With DFT (PBEsol), we obtain for hexagonal AlInS<sub>3</sub> (P6<sub>3</sub>/mmc) (-1% uniaxial strain along [11-20]) a volume per atom of 20.4 Å^3/atom.
Calculations on rhombohedral V<sub>2</sub>BiTaLi<sub>4</sub>O<sub>12</sub> (R3) with DFT (PBEsol) yield a volume per atom of 10.1 Å^3/atom.
Calculations on rhombohedral Sb<sub>2</sub>Se<sub>2</sub>Te (R-3m) (+2% biaxial strain in the (0001) plane, other dimensions held) with PBE+D3(BJ) yield an energy difference ΔE with respect to the unstrained lattice of 7.318 meV atom⁻¹ and an avg. in-plane stress (+ = tension) of 2.051 GPa.
Calculations on CO2 (P3121) with DFT (PBEsol) yield a calculated minimum direct band gap of 6.268 eV.
With DFT (PBE), we obtain for orthorhombic CuCaOTe (Cmcm) a D(E) averaged from about 0.2 eV below to about 0.2 eV above E<sub>F</sub> of 0.240 states/eV per atom.
With DFT (PBE), we obtain for orthorhombic MgCaF<sub>4</sub> (Cmc2<sub>1</sub>) (at 8 GPa) a CBM effective mass of 0.63 m_0.
With DFT (PBE), we obtain for rhombohedral ZrHf<sub>3</sub>CN<sub>3</sub> (R3m) (-1% uniaxial strain along [0001]) a D(E) averaged from about 0.2 eV below to about 0.2 eV above E<sub>F</sub> of 0.290 states/eV per atom, an energy difference ΔE with respect to the unstrained lattice of 1.462 meV atom⁻¹ and a stress along the uniaxial loading direction (positive for tension) of -3.680 GPa.
With DFT (PBEsol), we obtain for Pt8Ge3Si5 (Pm) a D(E) averaged from about 0.4 eV below to about 0.4 eV above E<sub>F</sub> of 0.273 states/eV per atom.
Calculations on hexagonal K6ZnS4 (P6_3mc) (uniaxially strained by -1.5% along [11-20]) with HSE06@PBE yield a calculated minimum direct band gap of 3.090 eV.
Calculations on Ba3HfPb2O9 (P4/mmm) with MACE-MPA-0 (machine-learned potential) yield a polycrystalline shear modulus in the Voigt-Reuss-Hill approximation of 65.30 GPa, a polycrystalline Young's modulus (Hill) of 165.3 GPa, a Poisson's ratio (Voigt–Reuss–Hill average) of 0.266, an isotropic aggregate V<sub>P</sub> of 5.056 km s⁻¹, an aggregate shear-wave velocity V<sub>S</sub> of 2.855 km s⁻¹ and a Θ<sub>D</sub> (elastic) of 376.2 K.
With DFT (PBE), we obtain for InGaSe3 (P63/mmc) (remark: without LO-TO splitting) a top zone-centre optical mode of 244 1/cm.
Calculations on trigonal ordered In<sub>0.5</sub>Ga<sub>0.5</sub>As (P3m1) with SevenNet-l3i5 (machine-learned potential) yield a volume per atom of 26.8 Å^3/atom.